DFT results

formula & theory & remark & n (λ = 1550 nm) \\
\hline
a-Sn15Ge20As30Te35 & r2SCAN with HSE06's shift & a learned potential made the glass & 4.729 \\